{"formula": "ordered Zn0.5Cd0.5S0.5Se0.5", "sg": "Cm", "case": "+0.5% (001) biaxial strain", "xc": "r2SCAN", "static permittivity": 9.3}
{"formula": "tantalum pentoxide", "sg": "Pmmn", "xc": "r2SCAN", "lattice constant a [Å]": 3.836, "lattice constant b [Å]": 13.01, "lattice constant c [Å]": 3.875, "density [g/cm³]": 7.590, "measured": "Ta2O5 (phase not stated): density 8.02 g/cm³"}
{"formula": "Cu2SiO3", "sg": "Cmc2_1", "case": "+0.8% (100) biaxial strain", "xc": "rVV10", "remark": "without LO-TO splitting", "top optical phonon [cm⁻¹]": 1085}
{"formula": "ordered GeS0.5Te0.5", "sg": "Cm", "xc": "PBEsol", "remark": "doubtful", "longest distance from Te to its first shell of neighbours [Å]": 3.118}